Formula & Case & Method & Remark & Zero-point energy correction to the barrier [eV] & Prefactor of the rate constant at 300 °C [s⁻¹] \\
\hline
inward diffusion of Si at the Al-terminated (110) surface of the γ phase of TiAl & indices of the four-atom cell, 1.5 Si atoms/nm², from its most stable site on the surface to that up to 2.15 Å deep & rev-vdW-DF2 & not checked against measurements; metastable, as a structure with a displaced host atom lies lower; a whole plane shifted sideways, so it may depend on the slab's size; a lower route may have been missed; rough, as the saddle is mainly a motion of other atoms; the saddle leads to a state with a displaced host atom & 0.02 & 9.1e+11 \\